First-principles data

Q: What does PBEsol give for the (100) surface of KCuFCl2 (I4/mcm) (13.9 Å film)?
A: The surface energy per unit area is 0.2 J/m².

Task: estimate the r²SCAN result for a neutral indium-site vacancy in orthorhombic Sc2InN3 (Pmmm) (24 atoms per supercell) (remark: doubtful: the moment doesn't fit the electron count, so bands are partly filled on this k-mesh).
Answer: total magnetization of the cell 2.824 μ_B and largest single-site spin moment (m_max) 0.526 μ_B

Task: estimate the MS0 result for a (110)-oriented orthorhombic HfAs surface (Cmcm) (film thickness 10.0 Å) (remark: doubtful: it includes the strain energy of another functional's geometry).
Answer: surface energy per unit area 1.7 J/m²

Q: What does PBEsol give for the neutral gallium self-interstitial in orthorhombic Zr4PtGa3 (Pmm2) (32-atom host supercell, chemical potentials taken from the elemental phases)?
A: The formation energy is 1.1 eV.

Q: What does mBJ give for triclinic PdPtSe2O6 (P-1)?
A: The effective mass of electrons is 1.93 m₀.

Task: estimate the HSE12s+SOC result for a (0001)-oriented rhombohedral RuPt2Al4 surface (R-3m) (film thickness 13.7 Å) (remark: doubtful: it includes the strain energy of another functional's geometry).
Answer: surface energy per unit area 1.7 J/m²

Task: estimate the r2SCAN+SOC result for monoclinic Sn2Si5C (Pm).
Answer: density of states within about 0.4 eV of the Fermi energy 0.197 states/eV per atom

Task: estimate the HSEsol result for the (010) surface of Be2CdSe3 (Fdd2) (11.6 Å film).
Answer: calculated Eg^dir 3.261 eV

Q: What does GAM give for a neutral nitrogen-site vacancy (site 1 of 3) in trigonal Nb5MoC3N3 (P3m1) (48 atoms per supercell)?
A: The density of states within about 0.4 eV of the Fermi energy is 0.399 states/eV per atom.

Q: What does LDA give for a (001)-oriented tetragonal Au8Sn surface (I4/mmm) (film thickness 8.2 Å) (remark: doubtful)?
A: The density of states within about 0.2 eV of the Fermi energy is 0.265 states/eV per atom.

Task: estimate the r²SCAN result for monoclinic Al6As5Se (C2/m).
Answer: ΔEf -0.4 eV/atom

Task: estimate the PBEsol result for a (0001)-oriented rhombohedral IrPt3Sb8 surface (R-3) (film thickness 3.7 Å).
Answer: density of states within about 0.2 eV of the Fermi energy 0.521 states/eV per atom

Task: estimate the GAM result for monoclinic Co3NiP4 (Pm) (remark: doubtful: it relaxed to a cell whose proportions differ from the given one's by over 8%).
Answer: density of states within about 0.4 eV of the Fermi energy 0.528 states/eV per atom

Task: estimate the r2SCAN-L result for ErAu4 (I4/m).
Answer: net magnetic moment μ 0.6 Bohr magnetons per atom

Task: estimate the HSE06 result for a (11-20)-oriented trigonal SrAlSiH surface (P3m1) (film thickness 4.2 Å).
Answer: calculated Eg^dir 1.567 eV

Task: estimate the optPBE-vdW result for substitutional zirconium on the scandium site (5-fold site) in monoclinic Sc3AlO6 (C2/m) (1-in-12 replacement) (remark: doubtful: it includes the strain energy of another functional's geometry).
Answer: substitution energy E_sub 1.8 eV

Task: estimate the TM result for a neutral tellurium-site vacancy (site 2 of 3) in monoclinic Pb4GeTe5 (C2/m) (30 atoms per supercell).
Answer: calculated largest Eg near the Fermi energy 0.297 eV and calculated electronic gap between occupied and empty levels 0.297 eV

Q: What does HSE06 give for a (100)-oriented tetragonal SrPt2GaAl surface (I-4m2) (film thickness 6.3 Å)?
A: The density of states within about 0.2 eV of the Fermi energy is 0.353 states/eV per atom.

Task: estimate the LDA result for a neutral aluminum-site vacancy in orthorhombic ordered In0.25Ga0.25Al0.5P (Amm2) (32 atoms per supercell) (remark: doubtful: the moment doesn't fit the electron count, so bands are partly filled on this k-mesh).
Answer: calculated largest Eg near the Fermi energy 0.329 eV and calculated electronic gap between occupied and empty levels 0.000 eV

Task: estimate the HSE06 result for a (110) film of MgCo3Al2 (about 8 Å thick, with Ga for the outermost Al).
Answer: calculated energy band gap 0.0 eV

Task: estimate the r²SCAN result for Ir substituting for Pt in L12 MnPt3 (Pm-3m) (1 in 24) (remark: doubtful).
Answer: total magnetization of the cell 35.43 μ_B

Q: What does PBEsol give for the (010) surface of TlCuTiTe3 (P21/m) (5.8 Å film)?
A: The density of states within about 0.2 eV of the Fermi energy is 0.550 states/eV per atom.

Q: What does r²SCAN give for a neutral lanthanum-site vacancy in orthorhombic LaMnO3 (Pnma) (40 atoms per supercell)?
A: The mean radial displacement of the defect's first coordination shell (positive outward) is 0.216 Å and the largest atomic shift in the host crystal is 0.383 Å.

Q: What does r2SCAN+rVV10 give for a two-dimensional structure of monoclinic ordered Sn0.5Ge0.5Se (P2_1/m) (1-layer slab)?
A: The ΔEf is -0.2 eV/atom.

Q: What does PBEsol give for a neutral iron-site vacancy in hexagonal TiFeSi (P-62m) (27-atom host supercell, chemical potentials taken from the elemental phases)?
A: The formation energy is 1.7 eV.

Q: What does MACE-MPA-0 (machine-learned potential) give for substitutional nickel on the silicon site in B20 CoSi (1-in-16 replacement)?
A: The substitution energy E_sub is 1.2 eV.

Q: What does PBEsol give for substitutional tungsten on the vanadium site in tetragonal Sc2VNi9 (P4/mmm) (1-in-4 replacement)?
A: The density of states within about 0.4 eV of the Fermi energy is 0.634 states/eV per atom.

Task: estimate the r²SCAN result for substitutional platinum on the silver site in orthorhombic AgMnTiS4 (Imma) (1-in-4 replacement) (remark: doubtful: it includes the strain energy of another functional's geometry).
Answer: substitution energy E_sub 0.7 eV

Task: estimate the HSE06 result for a (001) film of CaPtH4 (about 10 Å thick (on the ordered crystal's own axes), with Cl for the outermost H) (remark: doubtful: this k-mesh is coarse for a metal).
Answer: WF 4.4 eV

Task: estimate the MGGAC result for neutral tin on the hafnium site in rhombohedral Mg2HfSnO6 (R3) (40 atoms per supercell).
Answer: calculated largest Eg near the Fermi energy 4.632 eV and calculated electronic gap between occupied and empty levels 4.632 eV

Task: estimate the r²SCAN result for the neutral yttrium self-interstitial in hexagonal Y2LuScO6 (P-6m2) (30-atom host supercell, chemical potentials taken from the elemental phases).
Answer: formation energy 3.7 eV

Q: What does SG4 give for a (10-10)-oriented hexagonal Ti3Nb3GeSi2 surface (P-62m) (film thickness 5.9 Å)?
A: The WF is 3.9 eV.